Q: What does r2SCAN give for Zn3Fe2Zr3 in No. 189?
A: The Curie temperature TC is 564 K, the T_ord (mean field) is 917 K and the Weiss temperature θW is 917 K.